Calculated properties

TaKSeS (space group P6_3mc, No. 186), NSP calculation / r2SCAN+rVV10 / density ρ: 6.59 g/cm^3 / cohesion energy: 4.98 eV/atom
AlKGeO4 (space group P2_1, No. 4) / r²SCAN / density ρ: 3.18 g/cm^3 / formation energy ΔEcp relative to the most competing phases: 19 meV atom⁻¹ / cohesion energy: 5.27 eV/atom
Be2Pt3La (space group Imm2, No. 44) / r²SCAN / density ρ: 12.87 g/cm^3 / formation energy ΔEcp relative to the most competing phases: 295 meV atom⁻¹ / cohesion energy: 5.49 eV/atom / density of states at the Fermi level: 0.48 per eV per atom
NiMo3B3 (space group Cmcm, No. 63) / r²SCAN / density ρ: 8.78 g/cm^3 / formation energy ΔEcp relative to the most competing phases: -3 meV atom⁻¹ / cohesion energy: 6.24 eV/atom / density of states at the Fermi level: 0.35 per eV per atom
InZn8K11F28 (space group C2/m, No. 12) / r2SCAN+rVV10 / density ρ: 3.88 g/cm^3 / formation energy ΔEcp relative to the most competing phases: 24 meV atom⁻¹ / cohesion energy: 3.90 eV/atom
SnCs2S3 (space group C2/m, No. 12) / r2SCAN+rVV10 / density ρ: 3.73 g/cm^3 / formation energy ΔEcp relative to the most competing phases: -28 meV atom⁻¹ / cohesion energy: 3.54 eV/atom
In4Pt3Cs2Sb (space group R-3m, No. 166) / r2SCAN+rVV10 / density ρ: 8.24 g/cm^3 / cohesion energy: 3.66 eV/atom / density of states at the Fermi level: 0.676 per eV per atom
NaLa23V7O48P (space group P1, No. 1) / HSE / density ρ: 5.71 g/cm^3 / formation energy ΔEcp relative to the most competing phases: 64 meV atom⁻¹
tetragonal Mn2B (space group I4/mcm) / r²SCAN / density ρ: 7.30 g/cm^3 / formation energy ΔEcp relative to the most competing phases: 40 meV atom⁻¹ / cohesion energy: 4.49 eV/atom / density of states at the Fermi level: 0.30 per eV per atom [measured: density 7.2 g/cm³ (tetragonal, 298 K)]
NaV2O5 (space group P-1) / r²SCAN / density ρ: 3.30 g/cm^3 / cohesion energy: 5.64 eV/atom [measured: NaV2O5 (α', Pmn21): density 3.47 g/cm³ (X-ray density from lattice constants)]
GaZnPt2 (space group P4/mmm, No. 123) / r²SCAN / density ρ: 15.10 g/cm^3 / formation energy ΔEcp relative to the most competing phases: 76 meV atom⁻¹ / cohesion energy: 4.51 eV/atom / density of states at the Fermi level: 0.23 per eV per atom
HgFe4Mn (space group Cmcm, No. 63) / r²SCAN / density ρ: 9.38 g/cm^3 / formation energy ΔEcp relative to the most competing phases: 32 meV atom⁻¹ / cohesion energy: 3.69 eV/atom / density of states at the Fermi level: 0.67 per eV per atom
Ba4C7 (space group P212121) / r2SCAN+rVV10 / density ρ: 4.55 g/cm^3 / formation energy ΔEcp relative to the most competing phases: 23 meV atom⁻¹ / cohesion energy: 5.84 eV/atom
CsTa6C3Se6 (space group P-31m) / r²SCAN / density ρ: 8.22 g/cm^3 / formation energy ΔEcp relative to the most competing phases: -11 meV atom⁻¹ / cohesion energy: 6.38 eV/atom / density of states at the Fermi level: 0.31 per eV per atom
SnPbCo2W2Ta2 (space group Pmma, No. 51) / r²SCAN / density ρ: 13.00 g/cm^3 / formation energy ΔEcp relative to the most competing phases: 131 meV atom⁻¹ / cohesion energy: 5.94 eV/atom / density of states at the Fermi level: 0.37 per eV per atom
lead dioxide (space group Pa-3, No. 205) / r²SCAN / density ρ: 8.09 g/cm^3 / formation energy ΔEcp relative to the most competing phases: 363 meV atom⁻¹ / cohesion energy: 3.43 eV/atom [measured: PbO2 (P42/mnm): cohesive energy 970.7 kJ/mol, or 3.354 eV per atom (298.15 K, atomisation enthalpy at 298 K); PbO2 (plattnerite (tetragonal), P42/mnm): density 9.4 g/cm³]